Computed values

Mn2NiP [P4/nmm] by r2SCAN+rVV10 => ΔEf -0.30 eV atom⁻¹
Ag2Ba9S8 [R-3m, #166] by PBE => cell volume per atom 33.0 Å³ per atom
Ta2VO6 [P42/mnm, #136] by r2SCAN+U => mass per unit volume 8.09 g/cm³, formation energy ΔEcp relative to the most competing phases -60 meV atom⁻¹
PbVF6 [Fm-3m, #225], element: K by derived from the filling of voids (a learned potential's choice of filling) => K insertion capacity 65 mAh/g
KAlS2 [P212121] by r2SCAN+rVV10 => cell volume per atom 24.4 Å³ per atom
Sr2SeCl2 [P-3m1, #164] by r2SCAN+rVV10 => ΔEf -2.68 eV atom⁻¹
NaSnN [P63mc, #186] by HSEsol => net magnetization 0.00 Bohr magnetons per atom
TiTc2O6 [P42/mnm] by r²SCAN => mass per unit volume 5.77 g/cm³, formation energy ΔEcp relative to the most competing phases 6 meV atom⁻¹, cohesive energy per atom 6.02 eV atom⁻¹
Tl4Ca3O9 [C2/m, #12] by HSE06 => net magnetization 0.00 Bohr magnetons per atom
Y2Te3 [R-3m, #166] by r2SCAN+rVV10 => mass per unit volume 5.39 g/cm³, formation energy ΔEcp relative to the most competing phases 74 meV atom⁻¹, cohesive energy per atom 4.85 eV atom⁻¹
Sr2ScO4 [I4/mmm, #139] by PBE => net magnetization 0.14 Bohr magnetons per atom
Cs3LaF6 [Fm-3m, #225] by PBE => net magnetization 0.00 Bohr magnetons per atom